Q: What does r²SCAN give for an O atom (bonded to 2 In and 1 Ga; 2.79 Å from the defect) at an O vacancy (charge 0; the missing O was bonded to 1 In and 2 Ga; nearest metals Ga at 1.4 Å, Ga at 1.5 Å, In at 2.3 Å, In at 3.3 Å and In at 3.7 Å) in amorphous InGaZnO4 (cooled at 270 K/ps) (remark: such values missed their lab check; a learned potential made the glass; includes a lasting rearrangement of the glass)?
A: The quadrupole coupling C_Q of ¹⁷O is 3.43 MHz and the field-gradient asymmetry η is 0.67.